According to hybrid DFT (HSE06), Mo₂Ta₅ (R3̄m, rhombohedral) has a density of states N(E) averaged over approximately E_F ± 0.2 eV of 0.726 states/eV per atom.

At the MACE-MPA-0 (machine-learned potential) level, RhLa₂CaO₆ (R3̄, rhombohedral) shows a volume of 14.0 Å³ per atom.

Experiment gives SrZrO3 (Pnma) at ambient pressure a density of 5.52 g/cm³ (theoretical (X-ray) density, alternative report). According to DFT (r2SCAN), strontium zirconium oxide (Cmcm, orthorhombic) (at 7.5 GPa) has a lattice parameter along the a axis of 8.052 Å, a lattice parameter b of 8.179 Å, a lattice parameter c of 8.127 Å, a crystallographic density D_x of 5.631 g cm⁻³, an average distance from each atom to its closest neighbor of 2.167 Å and a smallest first-neighbour distance of zirconium of 2.072 Å.

At the DFT (r2SCAN) level, magnesium telluride (Fm3̄m, cubic) shows an optical transition energy (median) of 4.893 eV.

At the DFT-PBEsol level, RhCoCl₆ (R3̄, rhombohedral) (at 12 GPa) shows a maximum local spin moment of 0.000 μB.

At the DFT (r2SCAN) level, AgSc₂ (I4/mmm, tetragonal) shows a volume of 22.0 Å³ per atom.

At the DFT (r2SCAN) level, Al₈Ni₄CoTi (P2/m, monoclinic) shows a volume of 13.6 Å³ per atom.

According to DFT (r2SCAN), InKTe (Cmcm, orthorhombic) has a volume of 37.0 Å³ per atom.

At the rev-vdW-DF2 level, Bi4In4Se8TeS3 (Pm) shows an average distance from the In site to its first coordination shell of 2.792 Å.

At the DFT-PBEsol level, Cs2TlAlCl6 (Fm-3m) (+1.5% biaxial strain in the (111) plane, other dimensions held) shows a computed smallest valence-to-conduction band gap at the same k-point of 4.033 eV.

At the DFT (r2SCAN) level, Ni₅Cu₅Co₂ (C2/m, monoclinic) (+1.5% biaxial strain in the (001) plane) (remark: doubtful: the average over energy may be far from the value at the Fermi level itself, and can even change the other way) shows a density of states N(E) averaged over approximately E_F ± 0.4 eV of 0.851 states/eV per atom.

According to hybrid DFT (HSE06), Ga₃Al₂N₃As₂ (C2, monoclinic) (-1.5% biaxial strain in the (001) plane) has a largest Ga–ligand distance in the first coordination shell of 2.035 Å and a lattice strain Δd/d_0 of the (001) planes of 1.249 %.

According to DFT-PBEsol, Hg₃STe₂ (Imm2, orthorhombic) (on the lattice of Cd3STe2) has a bulk modulus of 51 GPa.

At the DFT-PBEsol level, WTiZr₂Si₄ (Pm, monoclinic) shows a volume of 15.7 Å³ per atom.

According to PET-MAD-S 1.6 (machine-learned potential), Nb₅Ta₂ (I4/mmm, tetragonal) has a single-crystal elastic constant C44 of 8.85 GPa, a Poisson's ratio from the Hill-averaged bulk and shear moduli of 0.438, a v_L (polycrystal) of 3.512 km/s, a polycrystalline transverse sound velocity of 1.165 km/s and a Debye temperature derived from elastic moduli of 150.0 K.

According to PET-OMat-S (machine-learned potential), Li8Cu (I4/mmm) (-1% biaxial strain in the (100) plane) has a volume of 17.3 Å³ per atom.